Computed values

## GdAu (space group Pm-3m), at 4 GPa
DFT-PBE results
remark: doubtful
density of states within about 0.2 eV of the Fermi level: 0.845 states/eV per atom
mean Fermi velocity: 4.835 10⁵ m/s
spin polarisation near the Fermi level: -14.26 %

## CsCl-type CoTi
DFT-PBE results
density of states within about 0.2 eV of the Fermi level: 0.956 states/eV per atom
mean Fermi velocity: 3.367 10⁵ m/s
largest spin moment on one atom: 0.908 μB
Drude plasma energy (mean over directions): 4.991 eV
resistivity times mean free path, ρλ (mean over directions): 7.820 10⁻¹⁶ Ω m²

## W2C (space group P-31m), +3% biaxial strain in the (0001) plane
DFT (LDA) results
density of states within about 0.2 eV of the Fermi level: 0.625 states/eV per atom

## RuO2 (space group P42/mnm)
DFT-r2SCAN results
density of states within about 0.2 eV of the Fermi level: 0.487 states/eV per atom

## hcp Y (space group P63/mmc, No. 194)
LDA (VWN) results
density of states within about 0.2 eV of the Fermi level: 2.021 states/eV per atom
mean Fermi velocity: 2.532 10⁵ m/s

## Hf2CN (space group Pmmn, No. 59), biaxially strained by -1.6% in the (100) plane
DFT-PBE results
density of states within about 0.2 eV of the Fermi level: 0.194 states/eV per atom
energy relative to the unstrained cell: 12.01 meV/atom
mean in-plane stress, positive in tension: -9.704 GPa

## Ti2SiTe6 (space group C2/m, No. 12), biaxially strained by +1% in the (001) plane
rev-vdW-DF2 results
density of states within about 0.2 eV of the Fermi level: 0.419 states/eV per atom
mean in-plane stress, positive in tension: 0.919 GPa

## BaMoO3 (space group Pm-3m), at 20 GPa
PBE+SOC results
density of states within about 0.2 eV of the Fermi level: 0.341 states/eV per atom